DFT results

hydroxylated α-cristobalite SiO₂(101) with 4.9 single silanols per nm², reaction O-HfCl3* + H2O + H2O → O-HfCl2(OH)* + HCl + H2O (co-reactant's ligand exchange; following O-H* + HfCl4 → O-HfCl3* + HCl; the grafted Hf is bonded to one O and one OH of the surface), cell cross-section 1.63 nm² parallel to the surface
functional: transition-state theory on r2SCAN+rVV10
remark: this method missed its lab check on barriers; a lower path may exist; the products lie above the transition state; the saddle may be that of another motion
lg(k/s⁻¹), adsorbed state → TS, at 100 °C: -3.7
lg(k/s⁻¹), adsorbed state → TS, at 200 °C: -0.2
lg(k/s⁻¹), adsorbed state → TS, at 300 °C: 2.1
lg(k/s⁻¹), adsorbed state → TS, at 400 °C: 3.7

otherwise chlorine-terminated Si(001) 2x1 surface, reaction SiCl2(g) → SiCl2* (addition to dangling bonds; the Si atom bridges the two sites) at the two atoms of one dimer (bare Si and bare Si), cell cross-section 2.36 nm² parallel to the surface
functional: transition-state theory on rev-vdW-DF2//r2SCAN+rVV10
remark: r2SCAN+rVV10 missed its lab check on barriers; a barrierless path may exist; a lower path may exist; the saddle may be that of another motion
lg(k/s⁻¹), adsorbed state → TS, at 400 °C: 11.8
lg(k/s⁻¹), adsorbed state → TS, at 600 °C: 12.1
lg(k/s⁻¹), adsorbed state → TS, at 800 °C: 12.2
lg(k/s⁻¹), adsorbed state → TS, at 1000 °C: 12.3

otherwise hydrogen-terminated Si(001) 2x1 surface, reaction SiH2Cl* + H* → SiH2* + HCl(g) (elimination from an adsorbed fragment; the group's Cl leaves with the other site's H, and its Si atom bonds to that site) at neighbouring atoms of two dimers in one row (Ge-SiH2Cl and Ge-H), cell cross-section 2.36 nm² parallel to the surface
functional: transition-state theory on HSE06-D3(BJ)//r2SCAN+rVV10
remark: not checked against measurements
base-10 logarithm of the rate constant (s⁻¹) at 400 °C, with the start of the path as the reference state: -6.7
base-10 logarithm of the rate constant (s⁻¹) at 600 °C, with the start of the path as the reference state: -2.1
base-10 logarithm of the rate constant (s⁻¹) at 800 °C, with the start of the path as the reference state: 0.8
base-10 logarithm of the rate constant (s⁻¹) at 1000 °C, with the start of the path as the reference state: 2.7

otherwise H-saturated Ge(001)-2×1 with in-plane strain ε∥ = +1.5%, reaction Cl* + H* → HCl(g) (recombinative desorption; both atoms leave one Ge atom) with both atoms from the first of two neighbouring top atoms that aren't dimerised (GeH-Cl and GeH-H), cell cross-section 2.64 nm² parallel to the surface
functional: transition-state theory on r2SCAN+rVV10
remark: this method missed its lab check on barriers
base-10 logarithm of the barrier-crossing rate constant in s⁻¹ at 300 °C: -2.7
base-10 logarithm of the barrier-crossing rate constant in s⁻¹ at 400 °C: -0.2
base-10 logarithm of the barrier-crossing rate constant in s⁻¹ at 500 °C: 1.6

(0001) surface of β-Si₃N₄ terminated by NH₂ (6.0 nm⁻²) and NH (6.0 nm⁻²), etch step (*N)2(*NH)Sn(NH2) + HF(g) + H2O(g) → (*N)2(*NH)SnF + H2O(g) + NH3(g) (HF replacing NH2, with H2O as the proton's relay; Sn in place of the reacting Si atom), computational cell spanning 1.50 nm² in the surface plane
functional: transition-state theory on rev-vdW-DF2//r2SCAN+rVV10
remark: r2SCAN+rVV10 missed its lab check on barriers; the products lie above the transition state
log10 of the rate constant of crossing the barrier in s⁻¹ (from an intermediate, 25 °C): 6.5
log10 of the rate constant of crossing the barrier in s⁻¹ (from an intermediate, 250 °C): 9.1
log10 of the rate constant of crossing the barrier in s⁻¹ (from an intermediate, 600 °C): 10.5

AlN(10-10), with one NH2 on each top Al and one H on each top N, reaction N-H* + Hf(NMe2)4 → N-Hf(NMe2)3* + HNMe2 (first ligand exchange), 0.93 nm² cell
functional: transition-state theory on r2SCAN+rVV10
remark: this method missed its lab check on barriers; a higher saddle may lie on the way; crowded by its periodic images
lg(k/s⁻¹), adsorbed state → TS, at 100 °C: 4.8
lg(k/s⁻¹), adsorbed state → TS, at 200 °C: 6.5
lg(k/s⁻¹), adsorbed state → TS, at 300 °C: 7.6
lg(k/s⁻¹), adsorbed state → TS, at 400 °C: 8.4

H-precovered 4H-SiC(000-1) surface with bilayer steps, bare only where the reaction needs open sites, reaction Br* + H* → HBr(g) (recombinative desorption) at an atom of a step's edge and the lower terrace's nearest (Si-Br and C-H), cell cross-section 2.62 nm² parallel to the surface
functional: transition-state theory on rev-vdW-DF2//r2SCAN+rVV10
remark: r2SCAN+rVV10 missed its lab check on barriers; a spin crossing wasn't calculated; the products lie above the transition state
base-10 logarithm of the barrier-crossing rate constant in s⁻¹ at 1100 °C: 1.0
base-10 logarithm of the barrier-crossing rate constant in s⁻¹ at 1350 °C: 3.2
base-10 logarithm of the barrier-crossing rate constant in s⁻¹ at 1600 °C: 4.8